Simulation summary

intermetallic BaSrPdAg in #38, +2% biaxial strain in the (001) plane by r²SCAN -> lowest optical phonon at the zone centre (negative if imaginary) 58.76 cm⁻¹
SbN2F5 in #71 by HSE06+D3(BJ) -> lowest optical phonon at the zone centre (negative if imaginary) 41.90 cm⁻¹
scandium aluminum nitride ScAl2N3 in #119 by WC -> lowest optical phonon at the zone centre (negative if imaginary) 206.8 cm⁻¹
tau-MnAl, +1% uniaxial strain along [100] by LDA -> lowest optical phonon at the zone centre (negative if imaginary) 318.0 cm⁻¹
magnesium cadmium telluride MgCd5Te6 in #21 by PBEsol -> lowest optical phonon at the zone centre (negative if imaginary) 33.77 cm⁻¹
intermetallic MnZn12 in #204, on the lattice of MnAl12 by SevenNet-l3i5 (machine-learned potential) -> lowest optical phonon at the zone centre (negative if imaginary) 44.75 cm⁻¹
ordered PbS0.25Se0.5Te0.25 in #10, +1.6% biaxial strain in the (001) plane by r²SCAN -> lowest optical phonon at the zone centre (negative if imaginary) -62.65 cm⁻¹
NaBiTi2O6 in R3, on the lattice of NaBiHf2O6 by r²SCAN -> lowest optical phonon at the zone centre (negative if imaginary) 19.24 cm⁻¹
LuScGe2O7 in #5, on the lattice of LaScGe2O7 by HSE06 -> lowest optical phonon at the zone centre (negative if imaginary) 80.80 cm⁻¹
intermetallic VWRhPt in #47 by r²SCAN -> lowest optical phonon at the zone centre (negative if imaginary) 106.8 cm⁻¹, electron-phonon coupling constant λ 0.351, electrons' mean free path at 300 K 10.31 nm
cubic BaZrO3 by r²SCAN+D3(BJ)-ATM -> lowest optical phonon at the zone centre (negative if imaginary) 107.0 cm⁻¹, mean electronic relative permittivity 4.484, long-wavelength refractive index (mean over directions) 2.118, birefringence (extraordinary less ordinary index) 0.000; vs experiment: electronic permittivity = 4
Ir4Ga3Ge in P4/mmm, on the lattice of Co4Ga3Ge by SevenNet-l3i5 (machine-learned potential) -> lowest optical phonon at the zone centre (negative if imaginary) 47.54 cm⁻¹
ordered YSBr0.5I0.5 in #25, on the lattice of Sc2S2BrI by PET-OMat-S+D3(BJ) (machine-learned potential) -> lowest optical phonon at the zone centre (negative if imaginary) 30.83 cm⁻¹
Cu2In4SbPTe4 in #21 by PET-OMat-S (machine-learned potential) -> lowest optical phonon at the zone centre (negative if imaginary) 39.67 cm⁻¹
intermetallic Hf3Ni2Ga in #123 by PBEsol -> lowest optical phonon at the zone centre (negative if imaginary) 52.39 cm⁻¹
Au2GeSSe2 in #36 by r²SCAN -> lowest optical phonon at the zone centre (negative if imaginary) 29.38 cm⁻¹